| Formula | Space group | Method | Remark | Heat of formation [eV atom⁻¹] | experimental value |
|---|---|---|---|---|---|
| Sn3GePb3 | Cm | DFT (LDA) | - | 0.13 | - |
| Ga4PAs3 | Pmm2 | DFT-r2SCAN | doubtful: it includes the strain energy of another functional's geometry | -0.46 | - |
| InAl3O6 | Cm | DFT-r2SCAN | - | -2.92 | - |
| BaSrH4 | P4/mmm | TPSS | - | -0.54 | - |
| CdSc4Te7 | P-3m1 | PET-OMAD-S (machine-learned potential) | doubtful: it includes the strain energy of another functional's geometry | -1.02 | - |
| In2NP | P3m1 | MACE-MPA-0 (machine-learned potential) | - | 0.03 | - |
| MnFe3 | P-6m2 | SevenNet-0 (machine-learned potential) | - | -0.06 | - |
| CuS | F-43m | DFT (LDA) | - | -0.31 | CuS (covellite, P63/mmc): formation enthalpy = -53.1 kJ/mol (298.15 K) |